Calculated properties

Task: estimate the r2SCAN result for Y2Co3Ni (R-3m).
Answer: colour CIELAB (L*) 79, colour CIELAB (a*) 1, colour CIELAB (b*) -1 and colour CIELAB (C*) 1

Q: What does r2SCAN give for LaBeGe2 (Cmcm)?
A: The interband ε2 (0.5 eV) is 59, the interband ε2 (0.75 eV) is 44, the interband ε2 (1 eV) is 31, the interband ε2 (1.25 eV) is 21, the interband ε2 (1.5 eV) is 18 and the interband ε2 (2 eV) is 20.

Task: estimate the r2SCAN result for F$_6$SrTl$_2$Zn (C2/m, no. 12).
Answer: electron mass (normal to the bc plane) 0.30 m_e, electron mass (along b) 0.72 m_e and electron mass (along c) 0.76 m_e

Q: What does r2SCAN give for Co2Rh2Ir3 (C2/m)?
A: The log moment slope with log volume is 1.25 and the hydrostatic bulk modulus is 285 GPa.

Q: What does r2SCAN+rVV10 give for Ca$_2$SnTe$_4$ (Pnma, no. 62)?
A: The volume is 37.2 Å³/atom.

Q: What does r2SCAN give for Y4Ti3GeO14 (R-3m)?
A: The electrons per atom (filled shells, Y 4d) is 1.1, the band centre from the valence band top (filled shells, Y 4d) is -2.95 eV, the electrons per atom (filled shells, Ti 3d) is 1.9, the band centre from the valence band top (filled shells, Ti 3d) is -3.20 eV, the electrons per atom (filled shells, Ge 4s) is 0.6 and the band centre from the valence band top (filled shells, Ge 4s) is -7.10 eV.

Task: estimate the r2SCAN result for Ca$_2$Cu (Pnma, no. 62).
Answer: width of hyperbolic range 0.00 eV and mean interband ε2 from 800 to 2500 nm 36

Q: What does r2SCAN+rVV10 give for AsBaRu (P4/nmm, no. 129)?
A: The states at the Fermi level per eV per atom of its element (Ba 5d) is 0.84, the states at the Fermi level per eV per atom of its element (Ru 4d) is 0.59, the states at the Fermi level per eV per atom of its element (As 4s) is 0.013 and the states at the Fermi level per eV per atom of its element (As 4p) is 0.15.

Q: What does r2SCAN+rVV10 shifted to the HSE06 gap give for C$_8$H$_9$BF$_5$NS (P-1, no. 2)?
A: The refractive index at long wavelengths is 1.68, the electronic permittivity is 2.84, the refractive index at 589 nm is 1.72, the birefringence at long wavelengths is 0.249, the birefringence at 589 nm is 0.277 and the Abbe number is 31.

Q: What does r2SCAN give for C$_6$Cs (P6$_3$/mmc, no. 194)?
A: The computed band gap is 0.00 eV.

Task: estimate the r2SCAN result for Ag$_2$CuGa$_8$ (Immm, no. 71).
Answer: width of hyperbolic range 0.00 eV and mean interband ε2 from 800 to 2500 nm 79

Task: estimate the r2SCAN result for CuGe$_3$Sr (I4mm, no. 107) (remark: metallic, and in good metals electrons carry most of the heat).
Answer: electronic thermal conductivity by Wiedemann Franz at 300 K 45 W/(m K), bulk over shear modulus 1.99, longitudinal sound speed 4.41 km/s, transverse sound speed 2.42 km/s, mean sound speed 2.70 km/s, Debye temperature 296 K and minimum lattice thermal conductivity 0.70 W/(m K)